SevenNet-l3i5 (machine-learned potential) gives tetragonal Zr3SrBa2O9 (space group P4/mmm) a wavenumber of the lowest-lying optical phonon at the Brillouin zone centre (negative if imaginary) of -53.17 cm-1.
MACE-MPA-0 (machine-learned potential) predicts that tetragonal Ni2WTi (space group P4/mmm) has a wavenumber of the lowest-lying optical phonon at the Brillouin zone centre (negative if imaginary) of 87.29 cm-1.
DFT (PBEsol) predicts that orthorhombic GeTi3O8 (space group Cmmm) has a wavenumber of the lowest-lying optical phonon at the Brillouin zone centre (negative if imaginary) of -108.4 cm-1 and an average high-frequency dielectric constant of 7.020.
PET-OMat-S (machine-learned potential) gives tetragonal Al2CaSi2 (space group P4mm) a wavenumber of the lowest-lying optical phonon at the Brillouin zone centre (negative if imaginary) of 94.29 cm-1.
DFT (PBE) gives β-Sn3N4 (space group P63/m) a wavenumber of the lowest-lying optical phonon at the Brillouin zone centre (negative if imaginary) of 54.82 cm-1.
PET-MAD-S 1.6 (machine-learned potential) predicts that Ga3NPAs (space group P3m1) has a wavenumber of the lowest-lying optical phonon at the Brillouin zone centre (negative if imaginary) of 67.55 cm-1.
GFN1-xTB (tight binding) gives Sn3Si5 (space group Pm) a wavenumber of the lowest-lying optical phonon at the Brillouin zone centre (negative if imaginary) of 26.06 cm-1.
DFT (PBEsol) gives Si (space group Ia-3) (at 1.5 GPa) a wavenumber of the lowest-lying optical phonon at the Brillouin zone centre (negative if imaginary) of 143.6 cm-1.
DFT (PBEsol) gives YNbO4 (space group P2/c) (-2% biaxial strain in the (010) plane) a wavenumber of the lowest-lying optical phonon at the Brillouin zone centre (negative if imaginary) of 144.2 cm-1, an average high-frequency dielectric constant of 5.001 and a long-wavelength refractive index n_∞ averaged over polarisation directions of 2.236.
DFT (PBEsol) gives rhombohedral ordered Ga0.5In0.5P0.5Sb0.5 (space group R3m) a wavenumber of the lowest-lying optical phonon at the Brillouin zone centre (negative if imaginary) of 47.44 cm-1.
PET-MAD-S 1.6 (machine-learned potential) predicts that tetragonal ZrSi4C5 (space group I-4) has a wavenumber of the lowest-lying optical phonon at the Brillouin zone centre (negative if imaginary) of 239.6 cm-1.
MACE-MPA-0+D3(BJ) (machine-learned potential) predicts that orthorhombic SnCSi2O8 (space group Imm2) has a wavenumber of the lowest-lying optical phonon at the Brillouin zone centre (negative if imaginary) of 71.59 cm-1.
PET-MAD-S 1.6 (machine-learned potential) predicts that trigonal Al2Sc3InN6 (space group P3m1) has a wavenumber of the lowest-lying optical phonon at the Brillouin zone centre (negative if imaginary) of 68.49 cm-1.
SevenNet-0+D3(BJ) (machine-learned potential) gives orthorhombic ordered Ga0.5Al0.5As0.5Sb0.5 (space group Pmm2) a wavenumber of the lowest-lying optical phonon at the Brillouin zone centre (negative if imaginary) of 73.19 cm-1.
GFN1-xTB (tight binding) gives hexagonal ordered Ge0.75Si0.25 (space group P-6m2) (ε_[0001] = -1%, uniaxial) a wavenumber of the lowest-lying optical phonon at the Brillouin zone centre (negative if imaginary) of 43.07 cm-1.
MACE-MPA-0+D3(BJ) (machine-learned potential) predicts that orthorhombic BiCuOCl2 (space group Cmcm) has a wavenumber of the lowest-lying optical phonon at the Brillouin zone centre (negative if imaginary) of -124.2 cm-1.
DFT (PBEsol) predicts that a sheet of NbCoTe2 (+2% biaxial strain in its plane) has a wavenumber of the lowest-lying optical phonon at the Brillouin zone centre (negative if imaginary) of 27.92 cm-1.
DFT (PBE) predicts that Sb3As (space group R-3m) (+3% biaxial strain in the (0001) plane) has a wavenumber of the lowest-lying optical phonon at the Brillouin zone centre (negative if imaginary) of 39.14 cm-1.
DFT (PBEsol) gives rhombohedral Ga2InScO6 (space group R3) a wavenumber of the lowest-lying optical phonon at the Brillouin zone centre (negative if imaginary) of 149.5 cm-1.
PBE+D3(BJ) predicts that Te-I (+2% biaxial strain parallel to (0001), zero out-of-plane strain) has a wavenumber of the lowest-lying optical phonon at the Brillouin zone centre (negative if imaginary) of 81.29 cm-1.
WC gives fluoroperovskite CaCsF3 a wavenumber of the lowest-lying optical phonon at the Brillouin zone centre (negative if imaginary) of 94.46 cm-1.
r2SCAN meta-GGA gives hexagonal WZrC2 (space group P-6m2) (biaxially strained by +2% in the (0001) plane) a wavenumber of the lowest-lying optical phonon at the Brillouin zone centre (negative if imaginary) of 129.0 cm-1.
PBE+D3(BJ) predicts that rhombohedral CdSnPBi (space group R3m) (using the CdSnPSb cell parameters) (remark: doubtful: differences from other cells or methods may come from unequal k-meshes, smearings or other settings) has a wavenumber of the lowest-lying optical phonon at the Brillouin zone centre (negative if imaginary) of 32.55 cm-1.
PBE+D3(BJ) gives rock-salt LaAs (space group Fm-3m) (biaxially strained by -3.6% in the (001) plane) a wavenumber of the lowest-lying optical phonon at the Brillouin zone centre (negative if imaginary) of 109.1 cm-1.